{"formula": "Al3Sc", "sg": "Pm-3m", "case": "Mn on Sc's site, rich limits set by the pure elements or spontaneous vacancies, ignoring other compounds", "xc": "RPBE on r2SCAN geometries", "remark": "not checked against measurements", "solution energy (Al-rich, Mn from bulk Mn) [eV]": -0.03, "solution energy (Sc-rich, Mn from bulk Mn) [eV]": 1.71}
{"formula": "substitutional Ru at the Mo site 5.0 Å below the Si-terminated (112) surface of tetragonal MoSi2", "xc": "r2SCAN+rVV10 on rescaled rev-vdW-DF2 geometries", "remark": "the same calculation in rev-vdW-DF2 missed its lab check on pure metals", "substitution energy (Ru taken from solid Ru, Mo returned to solid Mo) [eV]": 0.08}
{"formula": "SiI2(ads) → SiI(ads) + I(ads) on Si-terminated NbSi2(10-12)", "xc": "harmonic transition-state theory on r2SCAN+rVV10//rev-vdW-DF2", "remark": "the same calculation in rev-vdW-DF2 missed its lab check on barriers; a pose with a barely broken bond is lower", "log10 of the backward rate constant in s⁻¹ (300 °C, per site at unit coverages)": 2.8}
{"formula": "surface reaction SiClN(CH3)2* → N(CH3)2* + SiCl* on the Si termination of TiSi(210) indexed with b < c < a", "xc": "harmonic transition-state theory on r2SCAN+rVV10//rev-vdW-DF2", "remark": "the same calculation in rev-vdW-DF2 missed its lab check on barriers; the saddle has no imaginary mode on a rigid slab", "log10 of the forward rate constant in s⁻¹ (200 °C)": 1.7, "log10 of the forward rate constant in s⁻¹ (300 °C)": 3.9, "log10 of the forward rate constant in s⁻¹ (400 °C)": 5.4, "log10 of the backward rate constant in s⁻¹ (300 °C, per site at unit coverages)": 9.6}
{"formula": "methylated amorphous SiO2 with 2.8 Si-CH3/nm² and 1.4 OH/nm² (model of SiOCH)", "case": "MoOF4 adsorbed, A = 1.45 nm² per cell", "xc": "r2SCAN+rVV10", "remark": "one patch of a glass that a learned potential made; the slab may have a lower form", "shortest distance from the molecule's Mo to the surface's O [Å]": 2.45, "shortest distance from the molecule's F to the surface's H [Å]": 1.89, "net Bader charge of the adsorbed molecule [e]": -0.07}
{"formula": "α-Al2O3(0001) (hydroxylated, bridging OH: 15.3 nm⁻²)", "case": "band of the bend of OH bonded to two Al and Hf (mixed with the skeletal bend at CH bonded to two C; the 3rd highest in wavenumber of 3 such; 3 modes per cell) at the reacting site after the step O-H* + Hf(MeCp)2Me(OMe) → O-Hf(MeCp)2(OMe)* + CH4, in-plane cell area of 1.4 nm²", "xc": "r2SCAN+rVV10", "remark": "such values missed their lab check in r2SCAN+rVV10; the product may have lower forms", "harmonic wavenumber (intensity-weighted mean) [cm-1]": 862}
{"formula": "adsorbed iron cluster of 4 atoms on clean monoclinic HfO2(-111)", "case": "lowest-energy 3D or upright configuration", "xc": "r2SCAN+rVV10", "shortest Fe-Fe distance within the cluster [Å]": 2.28, "shortest distance to a surface O atom [Å]": 1.97, "net Bader charge on the cluster [e]": 0.51, "net Hirshfeld spin moment on the cluster [μB]": 12.1, "adhesion energy against the free cluster frozen in this shape (positive if bound) [eV]": 5.16}
{"formula": "gas-phase reaction [SnEt2]2 → 2 SnEt2", "xc": "a collision-limit estimate on ωB97M-V//PBE0-D3(BJ)", "remark": "not checked against measurements", "log10 of an upper bound on the high-pressure rate constant in s⁻¹ (200 °C)": 5.0, "log10 of an upper bound on the high-pressure rate constant in s⁻¹ (300 °C)": 7.4, "log10 of an upper bound on the high-pressure rate constant in s⁻¹ (400 °C)": 9.1}